First-principles data

Compound; Space group; System; Method; Electron affinity [eV]; measured
α-quartz silica (0001); No. 154; 7.3 Å film; DFT-LDA; 5.06; SiO2 (amorphous): electron affinity 0.9 eV (298 K)